First-principles data

PBEsol run on NiAl [#221], randomly distributed substitutional Mg on Al sites, c = 6.1/100 per lattice site, or 12% relative to Al sites only finished: typical Mg–Mg nearest-neighbor distance = 3.65 Å, typical nearest-neighbor distance from Mg to Al = 2.86 Å, typical nearest-neighbor distance from Mg to Ni = 2.51 Å, typical Al–Al nearest-neighbor distance = 2.86 Å, typical nearest-neighbor distance from Al to Ni = 2.45 Å, typical Ni–Ni nearest-neighbor distance = 2.80 Å
PBEsol on r²SCAN geometries run on GaAs(100)-(2×2), ending in As-S pairs, recoil ejection of As from the surface, kick along the outward normal to the As atom, which has 2 As-Ga and 1 As-S bonds to the surface and is outermost, 1.28 nm² cell at 0 K (remark: not checked against measurements) finished: rigid dissociation energy for loss of neutral As (no atoms relaxed) = 5.43 eV
LAK on r²SCAN geometries run on amorphous 3:2:1 indium-gallium-zinc oxide, O atom (bonded to 3 In and 1 Ga; 3.24 Å from the defect) at an O vacancy (charge +2; the missing O was bonded to 3 In; nearest metals In at 2.0 Å, In at 2.3 Å, In at 2.4 Å, Ga at 3.1 Å and Ga at 3.4 Å) (remark: such values missed their lab check; a learned potential made the glass) finished: ¹⁷O quadrupole coupling constant (C_Q) = 4.98 MHz
ωB97M-V/SMD//B3LYP-D4 run on transition state 1 of the Zr(OH)3-OZr(OH)3 + HF2⁻ reaction in water (Zr–O scission, cluster model of ZrO2), 3 further explicit waters, etchant at 1 mol/L, a path on which the metal first binds the new group; at this point: Zr-F forms finished: Zr(central)–O(leaving) Wiberg index = 0.55, Wiberg index for the partially formed Zr-F bond = 0.06
RPBE-D3(0) on r²SCAN+rVV10 geometries run on system of one B atom and a single unsupported 1H-MoS2 sheet without defects (remark: barely checked against measurements) finished: energy required to remove the atom from its most stable site to the free-atom state = 2.76 eV
PBEsol run on Pca2₁ Hf0.5Zr0.5O2 with 6.25% Sr on cation sites, compensated by vacancies on 3.12% of O sites, film orientation (001), biaxial strain +2%, alloy model: one Hf15Zr15Sr2O62 SQS, domain state: single, tensor axes: 1 = long axis, 3 = P direction from the fluorite reference (remark: not checked against measurements) finished: stiffness tensor element c11 = 239 GPa, stiffness tensor element c22 = 314 GPa, stiffness tensor element c33 = 312 GPa, stiffness tensor element c23 = 96 GPa, stiffness tensor element c13 = 76 GPa, stiffness tensor element c12 = 73 GPa
r²SCAN on r²SCAN+rVV10 geometries run on amorphous Sc2O3, one He atom, at one cell's lowest site, centred 2.06 Å from the nearest atom of the undisturbed glass, closest contact He to Sc 2.29 Å (remark: not checked against measurements; a learned potential made the glass) finished: energy of solution from the gas phase (negative if energetically favourable) = 0.53 eV
LAK on r²SCAN geometries run on a-In-Ga-O (cation ratio In:Ga = 2:1), O atom (bonded to 4 In; 2.92 Å from the defect) at an O vacancy holding two H (charge +2; as one H on metal and a hydroxyl; the missing O was bonded to 2 In and 2 Ga; nearest metals Ga at 1.8 Å, Ga at 1.9 Å, In at 2.7 Å, In at 3.2 Å and Ga at 3.5 Å) (remark: such values missed their lab check; a learned potential made the glass; includes a lasting rearrangement of the glass) finished: ¹⁷O quadrupole coupling constant (C_Q) = 4.11 MHz